[optB88-vdW//rev-vdW-DF2] Ru(CH3C(O)CC(CH3)O)(acac)2 adsorbed on Ru/Si-terminated CsCl-type RuSi(110), acac: acetylacetonate (remark: the same calculation in rev-vdW-DF2 missed its lab check): reaction energy to form it from solid ruthenium and gaseous CH4, H2O and H2 = 14.00 eV
[scalar-relativistic ωB97M-V] an isolated pair of neutral Si and Bi atoms, lowest electronic state found, head-on collision, by centre-of-mass energy (remark: not checked against measurements): minimum internuclear distance at a collision energy of 300 eV = 0.841 Å, minimum internuclear distance at a collision energy of 1000 eV = 0.596 Å, minimum internuclear distance at a collision energy of 3000 eV = 0.4137 Å
[r2SCAN meta-GGA] wurtzite AlN with Hf on 6.25% of the cation sites and compensating vacancies on 2.08% of the cation sites, (0001) film at -1% biaxial strain, one quasi-random Al44Hf3N48 cell, single domain (remark: not checked against measurements): elastic constant C11 = 385 GPa, elastic constant C12 = 150 GPa, elastic constant C13 = 110 GPa, elastic constant C33 = 357 GPa, elastic constant C44 = 107 GPa
[r2SCAN meta-GGA] an interstitial O2 molecule in amorphous In-Zn oxide (In:Zn = 1:3), at a site beside a void where it rests at charge 0 as a triplet O2 molecule, with O bonded to no metal, and O bonded to Zn at 2.27 Å (remark: a learned potential made the glass; not checked against measurements, and a related check on crystals missed; one site in one model; includes a lasting rearrangement of the glass): charge-state transition level (0/2-) under the CBM = 0.30 eV, charge-state transition level (1-/2-) under the CBM = 0.02 eV
[r2SCAN meta-GGA] amorphous In-Ga-Zn-O (In:Ga:Zn = 2:2:1), O atom (bonded to 1 In and 2 Zn; 2.73 Å from the defect) at interstitial H (charge -1; as a hydroxyl; nearest metals Ga at 2.4 Å, Zn at 2.4 Å, Ga at 2.6 Å, In at 2.8 Å and Zn at 2.9 Å) (remark: not checked against measurements; a learned potential made the glass; it may ionize in a larger cell; metals trap two of the electrons, and in HSE06 such forms are almost never as stable as charge +1; without the cell's charged background, about 0.2 eV higher per unit of positive charge; with the core hole its sign may differ): ΔEB(O 1s, initial state) with respect to the pristine-film O average = -0.56 eV, initial-state O 1s core-level binding energy shift relative to the same atom in the defect-free structure = 0.06 eV
[r2SCAN+rVV10] an adatom of H on free-standing monolayer 1T-PtSe2 (remark: not checked against measurements): formation energy of the neutral defect relative to gas-phase H2 = 0.93 eV
[HSE06 hybrid DFT] θ-aluminum oxide, hydrogen interstitial adjacent to the hydrogen interstitial, minimum-energy configuration at every charge state (remark: the pair may not be bound; not checked against measurements): charge-state -2 relaxation volume, Fermi level pinned to the valence band edge = 10.8 Å³, relaxation volume in charge state -2 with the Fermi level at the conduction band minimum = -3.8 Å³, biaxial strain coefficient of the formation energy ((001) plane, tensile strain positive) in charge state -2, Fermi energy at the valence-band maximum = -102 meV/%, first derivative of the defect formation energy with respect to tensile strain, [100] uniaxial stress, q = -2, Fermi level pinned at the top of the valence band = -70 meV/%
[rev-vdW-DF2] an adlayer of MoCp on Si-terminated Mo3Si(110), 2.03 nm² cell (remark: not checked against measurements): adsorbate formation energy averaged over the layer, 3.9 nm⁻², with chemical potentials set by Mo(s), CH4(g) and H2(g) = 4.97 eV
[r2SCAN meta-GGA] H interstitial in amorphous In-Ga-O (In:Ga = 3:1), charge +1, hydroxyl O bonded to Ga at 1.99 Å and In at 2.24 and 2.55 Å, next O at 2.29 Å from H (remark: a learned potential made the glass; this method's wavenumbers just missed their lab check): O-H stretching mode frequency (harmonic) = 3663 cm-1, O–H bond distance = 0.970 Å, Bader charge of H = 0.60 e
[HSE06 + transition-state theory with a kT/h prefactor] threefold-coordinated C atom (Si_3≡C•) near the interface of SiO2 on polar 4H-SiC faces, 0.8 Å into the 4H-SiC from interface 2, the C face, (000-1), of 4H-SiC against SiO2, total charge 0, reaction: C• + HF → C-F + H (remark: one path at one site in one model; not checked against measurements): base-10 logarithm of the zero-point-corrected forward rate in s⁻¹ at 125 °C = -17.7, base-10 logarithm of the zero-point-corrected forward rate in s⁻¹ at 400 °C = -5.0, decadic logarithm of the ZPVE-corrected rate constant of the reverse reaction in s⁻¹ at 125 °C = -1.1, decadic logarithm of the ZPVE-corrected rate constant of the reverse reaction in s⁻¹ at 400 °C = 4.9
[r2SCAN ΔSCF] low-density a-InGaZnO4 (ρ = 5.53 g/cm³), In atom (neighbours O at 2.09, 2.12, 2.12, 2.21 and 2.51 Å; nearest metal Ga at 3.13 Å; 2.74 Å from the defect) at interstitial H (charge +1; as a hydroxyl; nearest metals Zn at 2.5 Å, In at 2.6 Å, In at 2.6 Å, In at 2.7 Å and Ga at 2.9 Å) (remark: not checked against measurements; a learned potential made the glass; without the cell's charged background, about 0.2 eV higher per unit of positive charge): EB(In 3d) − ⟨EB(In 3d, defect-free film)⟩ = 0.70 eV
[LAK] Al in place of Si in the a-SiO2 stack between Ru(0001) electrodes, with an added 1.1 O/nm², 4-fold O-coordinated site in a-SiO2, 5.0 Å from the electrode's outermost plane at interface 1, 10.5×10¹³ cm⁻² (remark: one site in one model; includes another atom's leaving its site): number of electrons transferred from the defect to the electrode (Bader) = -0.67, Bader charge of the Al atom = 2.58 e
[HISS] zincblende gallium arsenide, arsenic-on-gallium antisite defect, μ_tot(q = +2) = 0 μB, μ_tot(q = +1) = 1 μB (remark: such values missed their lab check): PL FWHM (0 K, electron capture, initial charge +2) = 0.15 eV, spectral width of the emission at T = 0 K (h⁺ capture, initial q = +1) = 0.14 eV
[B2GP-PLYP-D3(BJ)//ωB97X-D3(BJ)] gas-phase reaction e + AlCl3(OH2) → H2O⁺ + AlCl3 + 2e (remark: not checked against measurements): thermochemical threshold Eth(0 K) = 13.59 eV
[ωB97M-V//ωB97X-D3(BJ)] dissociative ionization of gaseous SiBr3I into SiBr3 + I⁺ + 2 e⁻ by electron impact (remark: not checked against measurements): thermochemical threshold Eth(0 K) = 13.26 eV
[rev-vdW-DF2//r2SCAN+rVV10] otherwise H-terminated 4H-SiC(000-1) with bilayer steps, reaction B(CH3)3(g) → B(CH3)2* + CH3* (dissociative adsorption; B(CH3)2 goes to the C atom and CH3 to the Si atom) at an atom of a step's edge and the lower terrace's nearest (bare Si and bare C), surface supercell of 2.62 nm² (remark: not checked against measurements): ΔE_rxn from the separated reactants to the product = -1.85 eV
[RPBE] threefold-coordinated Si atom bonded to two Si and one O, close to the HfSiO4/Si(001) interface, 0.6 Å into the Si from interface 2, the lower (001) face of Si against HfSiO4, total charge 0, reaction: Si• + H2 → Si-H + H (remark: one path at one site in one model; the released atom ends up bonded, not free; the same calculation in HSE06 missed its lab check): forward energy barrier = 0.69 eV, Ea,rev = 0.82 eV, total-energy change from initial to final state = -0.13 eV
[r2SCAN meta-GGA] scandium trialuminide (Al3Sc) in Pm-3m, freestanding (111) thin film (t = 0.47 nm), 2 monolayers (remark: not checked against measurements): energy ΔE above the bulk crystalline phase (T = 0 K) = 0.636 eV per atom, energy relative to bulk, normalised to the nominal surface area (T = 0 K) = 1.41 J m⁻²
[rev-vdW-DF2] Ga2O3(010) (β phase, hydroxylated, terminal OH 5.8/nm², bridging OH 5.8/nm²), band of the bend of OH bonded to two Ga (the 3rd highest in wavenumber of 6 such; 2 modes per cell), simulation cell of 1.4 nm² (remark: such values missed their lab check in r2SCAN+rVV10): harmonic vibrational frequency (intensity-weighted average) = 1091 cm-1
[scalar-relativistic CCSD(T)] free pair of neutral fluorine and thallium atoms, lowest electronic state found, relative to the separated-atom limit (remark: not checked against measurements; lacks spin-orbit coupling, which matters here): interaction energy at a separation of 0.9 Å = 137.9 eV, interaction energy at a separation of 1 Å = 86.84 eV, interaction energy at a separation of 1.1 Å = 53.99 eV, interaction energy at a separation of 1.2 Å = 31.95 eV, interaction energy at a separation of 1.3 Å = 17.59 eV, interaction energy at a separation of 1.4 Å = 8.466 eV
[r2SCAN ΔSCF on r2SCAN+rVV10 geometries] hydroxylated α-cristobalite SiO2(101) (single silanols, 4.9 OH/nm²), Sn atom (in C6H20HfN3O3Sn; bonded to 3 O and N, and to 2 O of the surface) of the adsorbed product of the step Sn-O-H* + Hf(NMe2)4 → Sn-O-Hf(NMe2)3* + HNMe2 (earlier: SnCl4 binds at O-H and loses Cl as HCl, then H2O replaces the grafted group's Cl with OH, releasing HCl (three times)), adsorbed at a surface density of 0.61 × 10¹⁴ per cm² (remark: not checked against measurements; the product may have lower forms; less sure, as electrons probably drifted into a level that the hole pulls down): Sn 3d5/2 BE shift from Sn with 4 bonded Cl neighbors in SnCl4 vapor = -2.15 eV, Sn 3d5/2 core-level shift minus its initial-state part, relative to Sn bonded to 4 Cl in gas-phase SnCl4 = -0.69 eV
[r2SCAN+rVV10] Si0.5Ge0.5(100)(2×1) with one H per dimer atom, after H-to-F exchange of 1.6 H/nm², cell area 1.23 nm² (remark: one random arrangement of the alloy; this method missed its lab check on level shifts): ΔE_vac vs. the unmodified surface (referenced to the potential deep in the slab) = 0.35 eV
[r2SCAN+rVV10//rev-vdW-DF2] reaction AlH3(N(CH3)3)* → AlH3* + N(CH3)3* on Al/Ni-terminated NiAl(110) precovered with 1.2 acac per nm², 1.64 nm² cell, acac: acetylacetonate (remark: the same calculation in rev-vdW-DF2 missed its lab check on clean surfaces' barriers; only an estimate, as no saddle converged): forward activation barrier from the adsorbed reactant = 0.77 eV, transition-state energy relative to the gas-phase reactant = -1.44 eV
[r2SCAN+rVV10] Si(100)-(2×1), with one H on each dimer atom, reaction Si-H* + MoO2Cl2 → Si-Cl* + MoHO2Cl (ligand's swap with surface hydrogen), 1.18 nm² cell (remark: not checked against measurements): adsorption energy of the reactant before it reacts (negative values mean binding) = -0.44 eV, reaction energy from separated reactants to separated products = 0.55 eV, reaction energy from separated reactants to adsorbed products, before desorption = 0.06 eV, energy of desorption of the gaseous product = 0.49 eV